At the r2SCAN+rVV10 level, a Mo atom (in ClMoO2; bonded to 2 O and Cl, and to 2 W of the surface) of reacted MoO2Cl2 (split into ClMoO2 (on W) and Cl (on W)) on W(110)-(2×1) with 0.5 ML of O in threefold hollow sites (surface coverage 0.88 nm⁻²) (remark: other products may be lower) shows a shortest bond length Mo-O of 1.72 Å, a longest bond length Mo-O of 2.06 Å, a bond length Mo-Cl of 2.26 Å, a shortest bond length Mo-W (to the surface) of 2.55 Å, a longest bond length Mo-W (to the surface) of 2.86 Å and a height above the adsorbate-free surface's top heavy atom of 1.1 Å.